DFT results

At the vdW-DF-cx level, MgBr₂ (space group P6₃/mmc, No. 194) shows a volume of 32 Å³ per atom. At the revPBE+D3(BJ) level, BiTlI₄ (space group Cmmm, No. 65) shows a formation enthalpy of -0.8 eV/atom. At the r2SCAN meta-GGA level, Li₂SiO₃ (space group Cmc2₁, No. 36) (-1.2% biaxial strain in the (001) plane) shows a maximum first-shell O–neighbour separation r_max of 1.686 Å and a strain perpendicular to the (001) plane of 1.048 %. At the DFT (PBEsol) level, Zn₅S₃Te₂ (space group C2, No. 5) shows a shortest S–neighbor distance in the first coordination shell of 2.333 Å and a maximum first-shell S–neighbour separation r_max of 2.358 Å.